DFT results

a Si vacancy near the interface of SiO2 on Si0.5Ge0.5(001) strained to Si, 4.9 Å into the Si0.5Ge0.5 from interface 1, at a site bonded to 2 Ge + 2 Si
functional: HSE06
remark: one site in one model; one charge is only metastable; the defect moves or rebonds away from this site; a nearby site is lower; a lower state of another sort isn't counted; this method missed its lab check
(-2/-3) charge transition level above the VBM of Si0.5Ge0.5: 0.86 eV
EC − Et (-2/-3, Si0.5Ge0.5): -0.13 eV
(-2/-3) charge transition level above the VBM of amorphous SiO2: 4.84 eV
(-2/-3) charge transition level below the CBM of amorphous SiO2: 2.63 eV